Calculated properties

Task: estimate the PBEsol+DMFT result for a thin film exposing the (100) face of Ru-Co compound Ru$_2$Co$_3$ (approximately 11 Å thick, {211} in cubic notation, with silver replacing the outermost ruthenium).
Answer: calculated band-gap energy 0.0 eV